* Mo$_3$S$_3$I (space group R$\bar{3}$, #148), neutral I vacancy defect ($\mathrm{Vac_{I}}$), 28-atom cell: PBEsol+DMFT maximum long-time d-shell magnetic moment in the paramagnetic phase 0.245 μB, largest instantaneous d-shell moment m$_{inst}$ 1.720 μB
* CaTi$_2$O$_4$ (space group Cmcm, #63): PBEsol+DMFT maximum long-time d-shell magnetic moment in the paramagnetic phase 0.219 μB, largest instantaneous d-shell moment m$_{inst}$ 1.336 μB
* RuMn$_3$S$_6$ (space group R$\bar{3}$, #148), neutral Mn vacancy defect ($\mathrm{Vac_{Mn}}$) (site 2 of 2), 30-atom cell: PBEsol+DMFT (remark: not the ground state) maximum long-time d-shell magnetic moment in the paramagnetic phase 2.827 μB, largest instantaneous d-shell moment m$_{inst}$ 3.142 μB
* Cr$_5$Fe$_3$ (space group Cmmm, #65): PBEsol+DMFT maximum long-time d-shell magnetic moment in the paramagnetic phase 1.845 μB, largest instantaneous d-shell moment m$_{inst}$ 2.385 μB
* Hf$_3$TiC$_2$N$_2$ (space group P4/mmm, #123): PBEsol+DMFT maximum long-time d-shell magnetic moment in the paramagnetic phase 0.130 μB, largest instantaneous d-shell moment m$_{inst}$ 1.499 μB
* CsFe$_2$SbP (space group Cmcm, #63): PBEsol+DMFT maximum long-time d-shell magnetic moment in the paramagnetic phase 0.780 μB, largest instantaneous d-shell moment m$_{inst}$ 1.889 μB, quasiparticle mass enhancement factor m*/m$_b$ 1.972
* Ru$_7$Co$_3$ (space group P$\bar{6}$m2, #187), Mn-for-Co substitution ($\mathrm{Mn_{Co}}$) (site 1 of 2), 16.7% Mn: PBEsol+DMFT maximum long-time d-shell magnetic moment in the paramagnetic phase 0.583 μB, largest instantaneous d-shell moment m$_{inst}$ 2.235 μB
* VFe4Al3 (space group P4/mmm): PBEsol+DMFT maximum long-time d-shell magnetic moment in the paramagnetic phase 0.598 μB, largest instantaneous d-shell moment m$_{inst}$ 1.792 μB
* Co$_2$AgAl$_4$ (space group R$\bar{3}$m, #166), neutral Ag vacancy defect ($\mathrm{Vac_{Ag}}$), 28-atom cell: PBEsol+DMFT maximum long-time d-shell magnetic moment in the paramagnetic phase 0.370 μB, largest instantaneous d-shell moment m$_{inst}$ 1.401 μB
* WMo$_2$VS$_8$ (space group P3m1, #156), As-for-S substitution ($\mathrm{As_{S}}$) (site 4 of 8), 1 in 24: PBEsol+DMFT maximum long-time d-shell magnetic moment in the paramagnetic phase 0.499 μB, largest instantaneous d-shell moment m$_{inst}$ 1.831 μB
* TiNbCo$_5$Al (space group P4/mmm, #123): PBEsol+DMFT maximum long-time d-shell magnetic moment in the paramagnetic phase 0.437 μB, largest instantaneous d-shell moment m$_{inst}$ 1.736 μB
* delafossite ScCuO$_2$ (space group R$\bar{3}$m, #166), Nb-for-Sc substitution ($\mathrm{Nb_{Sc}}$), 1 in 7: PBEsol+DMFT maximum long-time d-shell magnetic moment in the paramagnetic phase 1.688 μB, largest instantaneous d-shell moment m$_{inst}$ 2.020 μB
* Ir$_2$RhCo$_4$Ni (space group P4/mmm, #123): PBEsol+DMFT maximum long-time d-shell magnetic moment in the paramagnetic phase 0.489 μB, largest instantaneous d-shell moment m$_{inst}$ 1.578 μB
* AgNiPtO$_4$ (space group Imma, #74), neutral O vacancy defect ($\mathrm{Vac_{O}}$) (next to 1 Ag, 1 Ni and 2 Pt), 28-atom cell: PBEsol+DMFT maximum long-time d-shell magnetic moment in the paramagnetic phase 1.675 μB, largest instantaneous d-shell moment m$_{inst}$ 1.785 μB
* corundum V$_2$O$_3$: PBEsol+DMFT maximum long-time d-shell magnetic moment in the paramagnetic phase 1.084 μB, largest instantaneous d-shell moment m$_{inst}$ 1.886 μB
* VNbO$_4$ (space group I$\bar{4}$m2, #119): PBEsol+DMFT maximum long-time d-shell magnetic moment in the paramagnetic phase 1.944 μB, largest instantaneous d-shell moment m$_{inst}$ 2.170 μB